According to HSE06 ΔSCF on r2SCAN+rVV10 geometries, a surface Si atom (bonded to 3 Si, and to O of the adsorbate; 1.1 Å below the adsorbate-free surface's top heavy atom) beside reacted MoO2Cl2 (split into ClMoO2 (on Si) and Cl (on Si)) on bare Si(111), with adatoms and rest atoms (2×2) (coverage 0.65 per nm²) (remark: its lab check passed, but had no case like this; the real surface's full reconstruction is left out; other products may be lower; less sure, as electrons probably drifted into a level that the hole pulls down) has a Si 2p3/2 core ionization energy (relative to the vacuum level of the surface with no adsorbate, calibrated using one experimental peak) of 104.84 eV and a Si 2p3/2 binding energy shift relative to the substrate peak of 0.74 eV.